According to DFT (PBEsol), Y3Pt2Ga9 (Immm) (r2SCAN-optimized geometry with lattice parameters a < b < c) has a G/A (ballistic) across (001) of 0.253 ×10¹⁵ S/m², a G/A (ballistic) across (100) of 0.433 ×10¹⁵ S/m², a G/A (ballistic) across (010) of 0.386 ×10¹⁵ S/m², a G/A (ballistic) across (110) of 0.428 ×10¹⁵ S/m², a G/A (ballistic) across (101) of 0.416 ×10¹⁵ S/m² and a G/A (ballistic) across (011) of 0.358 ×10¹⁵ S/m².
According to HSE06 hybrid DFT, C14 ScOs2 (remark: not checked against measurements) has a G/A (ballistic) across (0001) of 0.899 ×10¹⁵ S/m², a G/A (ballistic) across (10-10) of 0.431 ×10¹⁵ S/m², a G/A (ballistic) across (11-20) of 0.442 ×10¹⁵ S/m², a G/A (ballistic) across (10-11) of 0.616 ×10¹⁵ S/m² and an orientation-averaged ballistic conductance per unit area of 0.646 ×10¹⁵ S/m².
At the r2SCAN meta-GGA level, V3GeC (Cmcm) (r2SCAN structure, axes a < c < b) shows a G/A (ballistic) across (111) of 0.439 ×10¹⁵ S/m².
At the r2SCAN meta-GGA level, Hf4CuP (P4/mcc) (r2SCAN-optimized geometry) shows a G/A (ballistic) across (001) of 0.526 ×10¹⁵ S/m², a G/A (ballistic) across (100) of 0.400 ×10¹⁵ S/m², a G/A (ballistic) across (110) of 0.408 ×10¹⁵ S/m², a G/A (ballistic) across (101) of 0.501 ×10¹⁵ S/m² and a G/A (ballistic) across (111) of 0.492 ×10¹⁵ S/m².
At the HSE06 hybrid DFT level, SnNbS2 (P63/mmc) (r2SCAN-optimized geometry) shows a G/A (ballistic) across (0001) of 0.0895 ×10¹⁵ S/m², a G/A (ballistic) across (10-10) of 0.354 ×10¹⁵ S/m², a G/A (ballistic) across (11-20) of 0.335 ×10¹⁵ S/m² and a G/A (ballistic) across (10-11) of 0.353 ×10¹⁵ S/m².
According to LAK, α-Al3Y (remark: not checked against measurements) has a G/A (ballistic) across (0001) of 0.564 ×10¹⁵ S/m², a G/A (ballistic) across (10-10) of 0.316 ×10¹⁵ S/m², a G/A (ballistic) across (11-20) of 0.325 ×10¹⁵ S/m², a G/A (ballistic) across (10-11) of 0.487 ×10¹⁵ S/m² and an orientation-averaged ballistic conductance per unit area of 0.421 ×10¹⁵ S/m².
According to r2SCAN with spin–orbit coupling, LuRhIn (Pnma) (structure optimized with r2SCAN, axes chosen so that c > a > b) has a G/A (ballistic) across (001) of 0.247 ×10¹⁵ S/m², a G/A (ballistic) across (100) of 0.396 ×10¹⁵ S/m², a G/A (ballistic) across (010) of 0.556 ×10¹⁵ S/m², a G/A (ballistic) across (110) of 0.532 ×10¹⁵ S/m², a G/A (ballistic) across (101) of 0.349 ×10¹⁵ S/m² and a G/A (ballistic) across (011) of 0.512 ×10¹⁵ S/m².
According to LAK, KZrS2 (R-3m) (r2SCAN structure) (remark: the lattice has imaginary phonons at 295 K in one or more functionals) has a G/A (ballistic) across (0001) of 0.118 ×10¹⁵ S/m², a G/A (ballistic) across (10-10) of 0.472 ×10¹⁵ S/m², a G/A (ballistic) across (11-20) of 0.466 ×10¹⁵ S/m² and a G/A (ballistic) across (10-11) of 0.466 ×10¹⁵ S/m².
At the r2SCAN meta-GGA level, Hf2Ni3Si4 (Cmce) (r2SCAN structure, axes a < c < b) shows a G/A (ballistic) across (001) of 0.384 ×10¹⁵ S/m², a G/A (ballistic) across (100) of 0.452 ×10¹⁵ S/m², a G/A (ballistic) across (010) of 0.242 ×10¹⁵ S/m², a G/A (ballistic) across (110) of 0.440 ×10¹⁵ S/m², a G/A (ballistic) across (101) of 0.429 ×10¹⁵ S/m² and a G/A (ballistic) across (011) of 0.365 ×10¹⁵ S/m².
According to HSE06 hybrid DFT, BaCu (P63/mmc) (r2SCAN-optimized geometry) (remark: without dispersion, so weakly bound layers or chains may lie too far apart) has a G/A (ballistic) across (0001) of 0.203 ×10¹⁵ S/m², a G/A (ballistic) across (10-10) of 0.213 ×10¹⁵ S/m², a G/A (ballistic) across (11-20) of 0.210 ×10¹⁵ S/m² and a G/A (ballistic) across (10-11) of 0.220 ×10¹⁵ S/m².
At the LAK level, Ba2BiSb2 (Immm) (r2SCAN-optimized geometry with lattice parameters a < b < c) (remark: without dispersion, so weakly bound layers or chains may lie too far apart) shows a G/A (ballistic) across (111) of 0.286 ×10¹⁵ S/m².
According to LAK, MgAg2Cd (Fm-3m) (remark: not checked against measurements) has a G/A (ballistic) across (001) of 0.800 ×10¹⁵ S/m², a G/A (ballistic) across (110) of 0.786 ×10¹⁵ S/m², a G/A (ballistic) across (111) of 0.829 ×10¹⁵ S/m² and an orientation-averaged ballistic conductance per unit area of 0.804 ×10¹⁵ S/m².